Computed values

Within r2SCAN, the (010) surface of Pb3CdSeTe3 (space group Amm2) (17.6 Å film) is found to have a theoretical energy gap of 0.95 eV.
Within PBEsol, Sn substituting for As (site 2 of 2) in Al2PAs (space group C222) (1 in 18) (remark: doubtful: the moment doesn't fit the electron count, so bands are partly filled on this k-mesh) is found to have a total spin moment per cell of 0.779 μB and a max. atomic spin moment m_s of 0.128 μB.
Within HSE06, Ga_Al (3-fold site) in BaSr₄InAl₅ (space group P6̄m2, no. 187) (on 1 of 20 sublattice sites) is found to have a mean density of states in a window of roughly ±0.4 eV centred on E_F of 0.501 states/eV per atom.
Rh_Pt (site 1 of 2) in VPt₃S₈ (space group P3̄m1, no. 164) (on 1 of 9 sublattice sites) was studied in r2SCAN+rVV10 (remark: doubtful: it includes the strain energy of another functional's geometry), where its ΔE_sub equals -0.02 eV.
Ga substituting for In in Pt4Pd5In4 (space group P-1) (1 in 8) was studied in HSE06 (remark: doubtful: it includes the strain energy of another functional's geometry), where its ΔE_sub equals -0.14 eV.
the HfTiMoPd (110) surface (space group P4mm, no. 99) (film thickness 9.1 Å) was studied in r2SCAN, where its ⟨d_NN⟩ equals 2.644 Å, its height difference between the highest and lowest nuclei in the film equals 6.918 Å and its minimum atomic pair distance r_min equals 2.570 Å.
the LuNbO₄ (001) surface (space group C2/m, no. 12) (film thickness 13.5 Å) was studied in HSE06, where its surface energy equals 1.05 J m-2.
BaAg₂SiSTe₃ (space group P1, no. 1) was studied in HSE06, where its theoretical maximum bandgap in the neighbourhood of the Fermi energy equals 1.175 eV and its theoretical gap between the highest occupied and lowest unoccupied levels equals 1.175 eV.
Bi₄SiGeO₁₀ (space group Cm, no. 8) was studied in r2SCAN, where its average distance between Si and its 4 nearest neighbours equals 1.639 Å and its average distance between Ge and its 4 nearest neighbours equals 1.758 Å.
Within r2SCAN, v_F× (4-fold site) in orthorhombic CaF₂ (24-atom supercell, Ca-rich conditions) is found to have a formation energy of 0.77 eV.
A sheet of Ta5S8 (space group C2/m) (1 layer) was studied in r2SCAN+D3(BJ), where its mean density of states in a window of roughly ±0.2 eV centred on E_F equals 0.263 states/eV per atom.
Al_Ga× (4-fold site) in Ca₂InGa₃Al₄ (space group P4̄m2, no. 115) (40 atoms per supercell, pure elements as reference) was studied in LDA (remark: doubtful: it includes the strain energy of another functional's geometry), where its formation energy equals 0.18 eV.
Within HSE06, Sc₂VO₅ (space group I4̄, no. 82) (remark: doubtful) is found to have a theoretical maximum bandgap in the neighbourhood of the Fermi energy of 1.890 eV.
ZrTiMoPd (space group F4̄3m, no. 216) was studied in PBEsol, where its mean density of states in a window of roughly ±0.4 eV centred on E_F equals 0.603 states/eV per atom.
Within PET-OMat-S (machine-learned potential), Pd₂Ni (space group Immm, no. 71) is found to have a formation energy from the elements of 0.02 eV atom⁻¹.
Within SevenNet-l3i5 (machine-learned potential), Y5IrZn4 (space group P4/mmm) is found to have a mean atomic volume of 22.4 Å3/atom.
Ni₆Cu₅Al (space group Immm, no. 71) was studied in r2SCAN+rVV10, where its mean density of states in a window of roughly ±0.4 eV centred on E_F equals 1.012 states/eV per atom.
Within HSE06, Ag₃Cu₄ (space group I4/mmm, no. 139) is found to have a mean density of states in a window of roughly ±0.2 eV centred on E_F of 0.234 states/eV per atom.
Within SevenNet-0 (machine-learned potential), the (001) surface of Au2Cu (space group I4/mmm) (11.4 Å film) is found to have a surface energy of 0.71 J m-2.
Within HSE06, v_Al× in Sr₂AlO₃H (space group I4mm, no. 107) (35-atom host supercell) is found to have a theoretical maximum bandgap in the neighbourhood of the Fermi energy of 3.533 eV, a theoretical gap between the highest occupied and lowest unoccupied levels of 0.942 eV, a total spin moment per cell of 1 μB and a max. atomic spin moment m_s of 0.866 μB.
Rh2NiAl3 (space group P4/mmm) was studied in optB88-vdW, where its mean atomic volume equals 13.0 Å3/atom.
the Y₂SnC (112̄0) surface (space group P6₃/mmc, no. 194) (film thickness 9.0 Å) was studied in r2SCAN, where its surface energy equals 1.27 J m-2.
Within r2SCAN+D3(BJ)-ATM, v_Se× in HgZnSe₂ (space group P4̄m2, no. 115) (32 atoms per supercell, pure elements as reference) (remark: doubtful: it includes the strain energy of another functional's geometry) is found to have a formation energy of 1.98 eV.
In₃GaSe₄ (space group Pm3̄m, no. 221) was studied in optB88-vdW, where its formation energy from the elements equals -0.48 eV atom⁻¹.